{"formula": "Ag2Sr2SeSF2", "sg": "P4mm", "xc": "r²SCAN", "bulk modulus B_0 [GPa]": 62}